Task: estimate the DFT-r2SCAN result for orthorhombic Al7Zn5 (#25).
Answer: mean Bader basin volume (Zn) 16.5 Å³ and mean Bader basin volume (Al) 14.6 Å³